| formula | space group | system | functional | remark | result |
|---|---|---|---|---|---|
| wurtzite GaN | P63mc | In on Ga's site next to Si on Ga's site, charge +1, atom: In with 4 N at 2.10 to 2.15 Å, part of the defect | r2SCAN ΔSCF | such values missed their lab check, which had only other elements | In 3d binding energy minus that of indium substituting for gallium in charge state 0 0.51 eV; initial-state In 3d binding-energy shift with respect to the In_Ga defect with charge 0 0.50 eV; In 3d XPS shift due to final-state effects (referenced to indium substituting for gallium in the 0 charge state) 0.01 eV |
| amorphous SiO2 on an amorphous InGaZnO4 substrate (structural model 2) | - | In atom (bonded to 6 O at 2.11 to 2.48 Å; 3.6 Å from the defect's centre; 0.3 Å into the amorphous InGaZnO4 from the interface) at an O vacancy with added H (charge +3; 0.6 Å into the amorphous InGaZnO4 from the interface) in a stack | HSE06 ΔSCF | atoms' shifts narrowly missed their lab check; one small model of the interface; includes a wider rearrangement of the stack; atoms move off their sites; the passivant doesn't stay bonded at the defect | In 3d chemical shift from the average binding energy in the bulk-like region of the amorphous InGaZnO4 in the absence of the defect 1.42 eV |